crystal, symmetry, method, longitudinal (P-wave) modulus fed into AMSET [GPa]
Ba3(CO3)Cl4, Pnma, strained cells' stresses (r²SCAN), 56